Relaxed structures from a DFT study of Ge on As's site at the As core of the 30° Shockley partial in BAs (F-43m)

They can include metastable forms and reference structures, such as a clean host or a free molecule. Learned potentials proposed many of the starting structures, and made any amorphous part.

The defect in the dipole's cell (As287B288Ge, charge -2, net moment 1 μB), relaxed in r2SCAN:
576
Lattice="18.0959 -16.6167 0.8433 17.1672 16.6167 -0.6945 0 0 13.5337" pbc="T T T"
As 10.553 7.948 -0.268
B 12.528 8.636 -0.169
B 24.259 8.643 -0.211
B 14.577 3.104 -0.059
As 14.527 5.177 -0.115
As 20.398 5.18 -0.093
B 16.482 5.866 -0.093
B 22.336 5.879 -0.138
As 16.465 7.938 -0.105
As 22.319 7.94 -0.147
B 18.42 8.627 -0.1
As 12.545 10.719 -0.148
As 18.427 10.698 -0.076
B 14.522 11.398 -0.085
B 20.378 11.387 -0.094
As 18.509 2.414 -0.021
B 20.443 3.111 -0.047
As 14.57 13.474 -0.017
As 20.408 13.46 -0.038
B 16.543 14.168 0.009
As 10.899 -0.375 0.146
B 12.801 0.328 0.073
B 18.596 0.341 0.064
B 22.654 -2.407 0.222
B 10.932 -2.465 0.252
As 24.71 -5.854 0.378
B 9.058 -5.299 0.398
As 9.04 -3.276 0.401
As 26.687 -3.017 0.421
As 7.092 -5.93 0.5
B 26.682 -5.13 0.47
B 5.182 -2.467 0.616
B 28.707 -2.374 0.774
As 5.235 -0.361 0.763
B 3.339 0.346 0.826
As 34.762 -0.354 0.973
B 32.85 0.353 1.019
As 3.547 2.43 1.007
B 5.556 3.107 1.087
As 28.852 -0.294 1.155
As 5.596 5.185 1.157
B 29.114 3.185 1.296
As 29.139 5.233 1.323
B 7.582 5.853 1.318
B 25.252 5.915 1.443
As 25.241 7.963 1.45
B 9.566 8.661 1.389
As 9.657 2.358 1.496
As 27.18 2.524 1.487
As 11.568 5.172 1.493
As 23.321 5.197 1.54
As 13.518 7.946 1.539
As 21.434 2.422 1.645
B 11.608 3.098 1.56
B 23.359 3.13 1.582
As 17.47 5.175 1.609
B 13.531 5.87 1.557
B 19.416 5.866 1.599
As 19.396 7.933 1.588
B 15.483 8.632 1.583
B 21.341 8.622 1.558
As 15.495 10.707 1.608
As 21.342 10.683 1.577
B 17.458 11.395 1.626
B 21.532 0.35 1.728
As 15.576 2.411 1.659
B 17.519 3.104 1.658
As 17.499 13.469 1.688
B 19.455 14.164 1.679
B 17.748 -13.474 1.845
Ge 8.095 -0.562 1.823
As 13.76 -0.359 1.795
As 19.601 -0.348 1.76
As 25.396 -0.293 1.752
B 9.909 0.318 1.798
B 15.686 0.339 1.764
As 15.79 -14.173 1.854
As 17.798 -11.402 1.906
B 19.761 -10.713 1.924
As 19.779 -8.638 1.949
B 15.866 -7.944 1.944
As 15.85 -5.876 1.932
B 17.797 -5.184 1.921
As 11.911 -3.139 1.942
As 17.752 -3.113 1.871
B 13.839 -2.433 1.881
B 19.696 -2.42 1.868
B 13.915 -10.697 1.957
As 13.92 -8.635 1.975
B 21.744 -7.95 1.992
As 21.737 -5.871 1.973
B 11.948 -5.209 1.986
B 23.7 -5.172 2.035
As 23.666 -3.092 1.964
B 25.619 -2.357 2.021
As 25.695 -8.664 2.138
B 10.028 -7.983 2.074
As 10.019 -5.938 2.079
B 8.071 -2.581 2.086
As 27.677 -5.855 2.207
B 6.113 -5.252 2.217
B 27.165 0.571 2.173
As 6.138 -3.202 2.254
B 29.663 -5.193 2.376
B 6.332 0.317 2.438
As 29.705 -3.113 2.45
B 31.708 -2.44 2.527
As 2.375 -0.357 2.501
B 0.457 0.348 2.548
As 31.9 -0.354 2.696
B 30.024 0.349 2.777
As 6.549 2.376 2.774
As 30.08 2.453 2.928
B 28.169 5.924 3.036
B 8.577 3.025 3.086
B 26.207 3.289 3.139
As 8.578 5.132 3.054
As 26.207 5.293 3.132
B 10.554 5.853 3.148
As 10.554 7.95 3.116
B 22.343 5.877 3.245
As 22.323 7.939 3.236
B 12.528 8.638 3.216
B 24.267 8.631 3.172
As 12.543 10.723 3.239
As 12.623 2.399 3.3
As 24.325 2.46 3.278
B 14.574 3.103 3.326
B 20.45 3.109 3.335
As 14.526 5.176 3.269
As 20.403 5.178 3.289
B 16.481 5.866 3.291
As 16.465 7.939 3.278
B 18.42 8.628 3.283
As 18.43 10.7 3.306
B 14.52 11.4 3.303
B 20.383 11.39 3.287
As 20.42 13.463 3.339
B 18.614 0.342 3.445
B 24.36 0.37 3.39
As 18.514 2.414 3.361
As 14.564 13.476 3.374
B 16.538 14.168 3.398
As 18.701 -14.178 3.524
B 20.679 -13.48 3.55
As 10.838 -0.377 3.517
As 16.682 -0.351 3.466
As 22.476 -0.336 3.458
B 12.764 0.327 3.472
B 14.847 -13.464 3.574
As 14.88 -11.395 3.628
As 20.734 -11.407 3.616
B 16.831 -10.706 3.609
As 16.842 -8.636 3.632
B 18.797 -7.946 3.636
As 18.784 -5.875 3.623
B 14.869 -5.188 3.624
B 20.738 -5.185 3.644
As 14.825 -3.119 3.576
As 20.694 -3.113 3.587
B 10.925 -2.454 3.632
B 16.762 -2.423 3.55
B 22.64 -2.406 3.61
B 22.712 -10.726 3.679
As 11.005 -8.649 3.745
As 22.733 -8.642 3.7
B 12.945 -7.948 3.679
As 12.929 -5.886 3.668
B 24.707 -7.953 3.795
As 24.712 -5.856 3.761
B 9.044 -5.253 3.787
As 9.018 -3.2 3.768
As 26.701 -3.032 3.798
As 7.094 -5.929 3.882
B 26.688 -5.137 3.851
B 5.204 -2.467 3.986
B 27.227 0.566 3.997
B 28.734 -2.391 4.136
As 5.313 -0.374 4.103
B 3.389 0.338 4.188
As 34.745 -0.355 4.382
As 28.983 -0.318 4.416
B 32.824 0.351 4.432
As 3.558 2.424 4.383
B 5.562 3.106 4.457
As 5.598 5.184 4.538
B 29.133 3.194 4.646
As 27.212 2.516 4.717
As 29.145 5.238 4.696
B 7.584 5.851 4.699
B 9.565 8.662 4.774
As 9.628 2.353 4.872
B 11.596 3.081 4.945
As 11.56 5.162 4.877
As 23.319 5.199 4.933
B 13.526 5.862 4.94
B 25.25 5.92 4.856
As 13.516 7.941 4.922
As 25.24 7.967 4.855
B 21.343 8.625 4.94
As 25.523 -0.279 5.012
As 15.578 2.411 5.041
As 21.43 2.423 5.037
B 17.52 3.105 5.04
B 23.353 3.132 4.974
As 17.471 5.176 4.991
B 19.417 5.867 4.981
As 19.397 7.935 4.97
B 15.482 8.628 4.966
As 15.497 10.703 4.99
As 21.344 10.687 4.961
B 17.46 11.393 5.008
B 15.689 0.339 5.142
B 21.513 0.35 5.137
As 17.505 13.467 5.068
B 19.464 14.163 5.057
As 15.784 -14.174 5.245
B 17.746 -13.475 5.234
As 13.764 -0.359 5.169
As 19.59 -0.348 5.163
B 9.822 0.302 5.187
As 17.796 -11.402 5.292
B 13.918 -10.694 5.337
B 19.76 -10.712 5.309
As 19.78 -8.637 5.333
B 15.867 -7.942 5.328
As 15.85 -5.875 5.317
B 17.796 -5.184 5.306
As 11.911 -3.137 5.318
As 17.75 -3.114 5.257
As 23.679 -3.081 5.342
B 13.84 -2.432 5.261
B 19.693 -2.421 5.256
As 13.921 -8.632 5.358
B 21.746 -7.947 5.376
As 21.741 -5.868 5.356
B 11.947 -5.206 5.366
B 23.707 -5.166 5.416
B 25.644 -2.344 5.384
As 25.695 -8.665 5.521
B 10.027 -7.979 5.455
As 10.018 -5.932 5.454
B 8.057 -2.561 5.504
As 27.674 -5.853 5.594
B 6.118 -5.248 5.6
As 6.126 -3.195 5.643
As 8.059 -0.554 5.685
B 29.657 -5.187 5.765
As 29.692 -3.102 5.846
B 6.257 0.323 5.838
B 31.689 -2.433 5.918
As 2.406 -0.359 5.868
B 0.49 0.347 5.92
As 31.803 -0.341 6.11
B 29.854 0.383 6.198
As 6.539 2.384 6.158
As 30.031 2.465 6.317
As 8.575 5.131 6.439
B 28.176 5.91 6.418
B 8.573 3.023 6.474
B 26.268 3.119 6.51
As 26.242 5.203 6.508
B 10.552 5.85 6.532
As 10.553 7.947 6.499
B 22.337 5.88 6.629
As 22.32 7.943 6.62
B 12.528 8.635 6.598
B 24.259 8.648 6.556
As 12.545 10.719 6.619
B 24.511 0.382 6.738
As 12.625 2.397 6.683
As 18.509 2.414 6.746
As 24.347 2.443 6.653
B 14.575 3.103 6.709
B 20.443 3.112 6.72
As 14.526 5.175 6.652
As 20.399 5.181 6.674
B 16.482 5.866 6.675
As 16.465 7.938 6.662
B 18.421 8.627 6.667
As 18.429 10.699 6.691
B 14.522 11.398 6.682
B 20.381 11.389 6.672
As 14.571 13.473 6.75
As 20.412 13.462 6.726
As 22.558 -0.336 6.819
B 12.784 0.327 6.846
B 18.594 0.342 6.833
B 16.545 14.167 6.775
As 18.712 -14.178 6.905
B 20.688 -13.482 6.928
B 16.756 -2.424 6.935
As 10.872 -0.379 6.899
As 16.666 -0.352 6.854
B 14.825 -13.471 6.961
As 14.872 -11.399 7.013
As 20.738 -11.408 6.998
B 16.827 -10.709 6.993
As 16.842 -8.637 7.015
B 18.797 -7.946 7.02
As 18.786 -5.873 7.006
B 14.865 -5.189 7.008
B 20.742 -5.182 7.027
As 14.819 -3.119 6.961
As 20.701 -3.108 6.968
B 10.931 -2.461 7.013
B 22.654 -2.407 6.989
B 22.715 -10.727 7.062
As 11 -8.652 7.129
As 22.734 -8.643 7.083
B 12.942 -7.951 7.062
As 12.924 -5.886 7.052
As 24.71 -5.855 7.145
B 24.707 -7.953 7.178
B 9.053 -5.279 7.169
B 26.682 -5.13 7.237
As 9.037 -3.248 7.157
As 26.687 -3.017 7.188
As 7.093 -5.923 7.267
B 5.19 -2.466 7.377
B 28.707 -2.374 7.541
As 5.259 -0.367 7.522
B 3.356 0.344 7.588
As 34.767 -0.355 7.739
B 32.852 0.352 7.786
As 3.551 2.427 7.772
B 5.559 3.101 7.849
As 28.852 -0.295 7.922
As 5.597 5.182 7.923
B 29.114 3.185 8.062
As 29.14 5.233 8.089
B 7.583 5.85 8.084
B 25.252 5.917 8.21
As 25.24 7.966 8.217
B 9.566 8.66 8.156
As 9.64 2.353 8.262
As 27.18 2.524 8.253
B 11.601 3.084 8.329
B 23.359 3.131 8.349
As 11.562 5.164 8.261
As 23.322 5.197 8.307
B 13.527 5.864 8.324
As 13.516 7.943 8.306
B 15.482 8.63 8.349
B 21.343 8.626 8.325
As 21.345 10.689 8.345
As 15.574 2.41 8.426
As 21.434 2.423 8.412
B 17.518 3.104 8.425
As 17.47 5.175 8.376
B 19.416 5.867 8.366
As 19.397 7.935 8.354
As 15.495 10.706 8.375
B 17.458 11.395 8.393
B 19.459 14.164 8.445
As 19.601 -0.348 8.526
As 25.397 -0.293 8.519
B 15.678 0.339 8.534
B 21.532 0.351 8.494
As 17.5 13.469 8.454
As 15.791 -14.173 8.621
B 17.75 -13.475 8.611
As 17.751 -3.113 8.638
B 13.834 -2.432 8.649
B 19.696 -2.42 8.635
As 8.058 -0.556 8.649
As 13.746 -0.359 8.566
B 9.872 0.304 8.577
As 17.799 -11.403 8.673
B 13.915 -10.697 8.724
B 19.762 -10.713 8.691
As 13.92 -8.634 8.742
As 19.78 -8.638 8.716
B 15.866 -7.944 8.711
As 15.85 -5.876 8.699
As 21.737 -5.872 8.74
B 17.797 -5.184 8.688
As 11.905 -3.136 8.71
As 23.666 -3.093 8.731
B 10.026 -7.976 8.842
B 21.744 -7.95 8.758
As 10.014 -5.926 8.849
B 11.945 -5.205 8.753
B 23.7 -5.173 8.802
B 25.619 -2.357 8.787
As 25.695 -8.665 8.904
B 8.066 -2.556 8.866
B 27.165 0.571 8.94
As 27.677 -5.856 8.974
B 6.12 -5.245 8.986
As 6.131 -3.191 9.027
B 29.663 -5.193 9.143
As 29.705 -3.113 9.217
B 6.325 0.313 9.233
B 31.708 -2.44 9.293
As 2.385 -0.358 9.267
B 0.464 0.347 9.314
As 31.9 -0.354 9.462
B 30.025 0.349 9.543
As 6.552 2.379 9.544
As 30.08 2.453 9.694
As 8.577 5.132 9.823
B 28.17 5.924 9.801
B 8.576 3.023 9.86
B 26.207 3.289 9.905
As 26.207 5.293 9.898
B 10.553 5.85 9.917
As 10.553 7.949 9.883
B 24.267 8.632 9.94
As 24.325 2.46 10.044
As 14.523 5.174 10.036
B 22.343 5.877 10.012
As 16.464 7.938 10.045
As 22.323 7.94 10.003
B 12.527 8.637 9.983
As 12.543 10.722 10.006
As 12.618 2.395 10.07
As 18.515 2.414 10.128
B 14.571 3.1 10.094
B 20.45 3.109 10.102
As 20.403 5.179 10.056
B 16.48 5.865 10.058
B 18.42 8.628 10.05
As 18.429 10.7 10.073
B 14.519 11.4 10.07
B 20.382 11.39 10.055
As 14.564 13.476 10.14
As 20.417 13.463 10.11
As 16.682 -0.351 10.231
As 22.477 -0.336 10.225
B 12.746 0.325 10.247
B 18.615 0.342 10.211
B 24.36 0.37 10.157
B 16.538 14.168 10.164
As 18.703 -14.178 10.291
B 14.848 -13.464 10.34
B 20.681 -13.482 10.316
As 14.824 -3.119 10.343
B 16.761 -2.423 10.317
As 10.808 -0.384 10.312
As 14.881 -11.396 10.395
As 20.735 -11.408 10.383
B 16.831 -10.707 10.375
B 22.713 -10.727 10.446
As 16.843 -8.636 10.398
B 12.945 -7.947 10.445
B 18.797 -7.947 10.403
As 12.929 -5.885 10.434
As 18.784 -5.875 10.389
B 14.869 -5.188 10.39
B 20.739 -5.185 10.411
As 20.694 -3.113 10.354
B 10.92 -2.456 10.405
B 22.641 -2.406 10.376
As 11.005 -8.649 10.51
As 22.733 -8.643 10.466
As 24.712 -5.856 10.528
B 24.708 -7.954 10.562
B 9.038 -5.243 10.562
B 26.688 -5.138 10.618
As 9.009 -3.184 10.561
As 26.701 -3.032 10.565
As 7.093 -5.927 10.652
B 5.2 -2.468 10.764
B 27.227 0.566 10.763
B 28.734 -2.391 10.902
As 5.308 -0.378 10.899
B 3.389 0.339 10.962
As 34.746 -0.355 11.147
As 28.984 -0.318 11.182
B 32.825 0.351 11.197
As 3.557 2.425 11.153
B 5.56 3.102 11.229
As 5.598 5.183 11.305
B 29.133 3.193 11.411
As 27.212 2.515 11.483
As 29.146 5.238 11.461
B 7.584 5.851 11.468
B 9.565 8.661 11.541
As 11.557 5.16 11.645
B 25.25 5.918 11.623
As 25.24 7.965 11.621
As 9.62 2.343 11.652
B 11.592 3.077 11.714
B 23.353 3.132 11.74
As 23.319 5.198 11.7
B 13.525 5.861 11.707
B 19.417 5.866 11.747
As 13.515 7.94 11.689
As 19.396 7.934 11.737
B 15.482 8.628 11.732
B 21.342 8.623 11.707
As 21.341 10.686 11.729
As 25.523 -0.279 11.778
As 15.578 2.411 11.807
As 21.43 2.423 11.804
B 17.521 3.105 11.806
As 17.471 5.175 11.758
As 15.496 10.703 11.757
B 17.459 11.392 11.775
As 17.502 13.466 11.836
B 19.459 14.163 11.827
As 13.769 -0.359 11.932
As 19.591 -0.348 11.928
B 15.692 0.339 11.905
B 21.513 0.35 11.903
As 15.784 -14.174 12.011
B 17.746 -13.475 12.001
As 17.75 -3.114 12.023
B 13.84 -2.433 12.028
B 19.693 -2.421 12.022
B 9.792 0.289 12
As 17.796 -11.402 12.058
B 13.918 -10.694 12.103
B 19.761 -10.712 12.075
As 13.922 -8.633 12.124
As 19.78 -8.637 12.099
B 15.867 -7.943 12.094
B 21.746 -7.947 12.142
As 15.85 -5.875 12.083
As 21.741 -5.868 12.122
B 11.948 -5.208 12.133
B 17.796 -5.184 12.072
As 11.91 -3.138 12.09
As 23.68 -3.081 12.109
B 10.028 -7.984 12.218
As 10.02 -5.939 12.218
B 23.707 -5.166 12.182
B 25.644 -2.344 12.151
As 25.695 -8.665 12.288
B 8.05 -2.556 12.307
As 27.674 -5.854 12.36
B 6.115 -5.25 12.371
As 6.122 -3.198 12.42
B 29.657 -5.187 12.532
As 29.692 -3.102 12.612
As 2.397 -0.359 12.638
B 6.231 0.322 12.624
B 31.689 -2.433 12.685
As 8.044 -0.557 12.722
B 0.484 0.348 12.687
As 31.802 -0.341 12.876
As 6.531 2.384 12.934
B 29.854 0.384 12.964
As 30.031 2.465 13.084
B 8.573 3.026 13.25
As 8.574 5.132 13.208
B 28.177 5.908 13.183
B 26.268 3.118 13.277
As 26.242 5.202 13.275
B 10.552 5.851 13.3
As 12.629 2.4 13.45
As 24.347 2.442 13.42
B 24.511 0.382 13.505
As 16.669 -0.352 13.618
As 22.558 -0.336 13.585
As 18.71 -14.178 13.672
B 14.825 -13.471 13.728
B 20.685 -13.481 13.697
As 14.821 -3.12 13.727
As 20.701 -3.108 13.735
B 16.758 -2.424 13.701
As 14.872 -11.399 13.779
As 20.737 -11.407 13.765
B 16.827 -10.709 13.76
B 22.714 -10.727 13.829
As 16.841 -8.637 13.782
As 22.734 -8.643 13.849
B 12.943 -7.952 13.828
B 18.797 -7.946 13.786
As 12.926 -5.888 13.819
As 18.786 -5.873 13.772
B 14.866 -5.19 13.774
B 20.742 -5.182 13.794
As 11.001 -8.656 13.893
B 24.707 -7.952 13.945
